Simulation summary

We ran r²SCAN on AgPN2 in I-42d, No. 122 and found that its one-dimensional r.m.s. amplitude of vibration of silver atoms at 298 K is 0.092 Å, its one-dimensional r.m.s. amplitude of vibration of phosphorus atoms at 298 K is 0.054 Å and its one-dimensional r.m.s. amplitude of vibration of nitrogen atoms at 298 K is 0.070 Å. We ran r²SCAN on Li2AgAl in F-43m, No. 216 and found that its phonon energy at 50% accumulation of the 77 K electrical resistivity is 12 meV. When LiHoS2 in R-3m, No. 166 is calculated with r²SCAN, the largest ω_LO among the polar modes is 362 cm⁻¹. When ZrTi2O6 in P1 is calculated with r²SCAN (remark: signs depend on the cell's orientation), the second-harmonic generation coefficient d14 is -1.14 pm/V, the second-harmonic generation coefficient d33 is 0.41 pm/V, the second-harmonic generation coefficient d22 is 0.31 pm/V, the second-harmonic generation coefficient d12 is 0.24 pm/V, the second-harmonic generation coefficient d16 is 0.20 pm/V and the second-harmonic generation coefficient d31 is 0.18 pm/V. We ran r2SCAN + spin-orbit coupling on IrSb2 in P2_1/c, No. 14 (remark: The undoped crystal's own electrons and holes change the coefficient by 10 μV/K or more up to 10¹⁸ per cm³ at 600 K and up to 10¹⁹ at 900 K, and the second set's often at heavier doping and lower temperature too. Those values hang on the gap, and on giving electrons and holes the same relaxation time. HSE06 gives these bands a gap of 0.81 eV) and found that its undoped Seebeck coefficient along the best-conducting direction at 300 K is 800 μV K⁻¹, its undoped Seebeck coefficient along the best-conducting direction at 600 K is 378 μV K⁻¹, its undoped Seebeck coefficient along the best-conducting direction at 900 K is 236 μV K⁻¹, its intrinsic Seebeck coefficient along the second most conductive axis at 300 K is -442 μV K⁻¹, its intrinsic Seebeck coefficient along the second most conductive axis at 600 K is -238 μV K⁻¹ and its intrinsic Seebeck coefficient along the second most conductive axis at 900 K is -164 μV K⁻¹. When free holes in C6H15NO8 in P2_1, No. 4 is calculated with r2SCAN + spin-orbit coupling (remark: The holes are so heavy that they may hop rather than move in bands, which the calculation assumes), the 900 K Seebeck coefficient when doped to 1e+18 carriers per cubic centimeter is 822 μV K⁻¹, the 900 K Seebeck coefficient when doped to 1e+19 carriers per cubic centimeter is 624 μV K⁻¹, the 900 K Seebeck coefficient when doped to 1e+20 carriers per cubic centimeter is 425 μV K⁻¹ and the 900 K Seebeck coefficient when doped to 1e+21 carriers per cubic centimeter is 225 μV K⁻¹. When TbPS in Pnma is calculated with r²SCAN (remark: without LO-TO splitting), the highest Γ-point phonon frequency is 422 cm⁻¹. We ran r2SCAN + spin-orbit coupling on As2Se2S in C2/m (remark: The undoped crystal's own electrons and holes change the coefficient by 10 μV/K or more up to 10¹⁹ per cm³ at 900 K, and the second set's often at heavier doping and lower temperature too. Those values hang on the gap, and on giving electrons and holes the same relaxation time. r2SCAN usually makes a gap too narrow. HSE06 gives these bands a gap of 1.18 eV) and found that its intrinsic electron or hole concentration at 600 K is 1.3e+16 cm⁻³ and its intrinsic electron or hole concentration at 900 K is 5.1e+17 cm⁻³. When Ga8As7P in F-43m, No. 216 (for T = 600 K) is calculated with r²SCAN, the phonon frequency below which 50% of the heat is carried is 48 cm⁻¹ and the phonon frequency below which 90% of the heat is carried is 109 cm⁻¹. We ran r2SCAN+rVV10 on Se2S in P2_1, No. 4 and found that its maximum phonon frequency is 359 cm⁻¹, its highest zone-center longitudinal optical phonon frequency is 352 cm⁻¹, its first moment of the normalized phonon density of states is 164 cm⁻¹, its first-moment Debye temperature is 315 K, its largest gap in the vibrational density of states (VDOS) is 78 cm⁻¹ and its zero-point vibrational energy is 30.5 meV atom⁻¹. We ran r2SCAN+rVV10 on Bi2MgSe4 in R-3m and found that its lattice vibrational free energy at 50 K is 21 meV atom⁻¹, its lattice vibrational free energy at 100 K is 15 meV atom⁻¹, its lattice vibrational free energy at 200 K is -12 meV atom⁻¹, its lattice vibrational free energy at 298 K is -50 meV atom⁻¹, its lattice vibrational free energy at 600 K is -211 meV atom⁻¹ and its lattice vibrational free energy at 1000 K is -484 meV atom⁻¹. When Pd7Se4 in P21212 (at 300 K) is calculated with r²SCAN, the cubic anharmonic force as a percentage of the harmonic force at classical thermal displacements is 23, the 4ph percentage of the scattering rate of heat-carrying modes is 9 and the wave-like tunneling share of κ_L in percent is 25.